* HfO2 (Pca21, no. 29), defect pair of substitutional Sc on the Hf site and substitutional Ta on the Hf site, charge +1, spin 1/2, about C1 symmetry, nucleus: Sc with 7 O at 2.10 to 2.30 Å, part of the defect, 2.15 Å from the atom with the most spin: HSE06 hybrid DFT (remark: transition-metal guests' couplings missed their lab check; the electron may be partly the host's own) principal ⁴⁵Sc hyperfine value (smallest in size) -14.5 MHz, principal ⁴⁵Sc hyperfine value (middle in size) -14.9 MHz, principal ⁴⁵Sc hyperfine value (largest in size) -15.7 MHz, core-polarization part of the isotropic ⁴⁵Sc hyperfine coupling 1.53 MHz
* rocksalt MgO, defect pair of substitutional Li on the Mg site and substitutional Sc on the Mg site, charge +1, spin 1/2, about Cs symmetry, nucleus: Sc with 6 O at 2.06 to 2.13 Å, part of the defect, 3.6 Å from the atom with the most spin: HSE06 hybrid DFT (remark: transition-metal guests' couplings missed their lab check; HSE06, which gave the structure, may spread the hole too far) principal ⁴⁵Sc hyperfine value (smallest in size) -0.10 MHz, principal ⁴⁵Sc hyperfine value (middle in size) -0.97 MHz, principal ⁴⁵Sc hyperfine value (largest in size) -1.05 MHz, core-polarization part of the isotropic ⁴⁵Sc hyperfine coupling 0.12 MHz
* α-GaN, defect pair of substitutional Mn on the Ga site and substitutional Sc on the Ga site, charge 0, spin 2, about Cs symmetry, nucleus: Sc with 4 N at 2.05 to 2.09 Å, part of the defect, 3.17 Å from the atom with the most spin: HSE06 hybrid DFT (remark: transition-metal guests' couplings missed their lab check) principal ⁴⁵Sc hyperfine value (smallest in size) -0.34 MHz, principal ⁴⁵Sc hyperfine value (middle in size) 0.58 MHz, principal ⁴⁵Sc hyperfine value (largest in size) 1.84 MHz, core-polarization part of the isotropic ⁴⁵Sc hyperfine coupling -0.26 MHz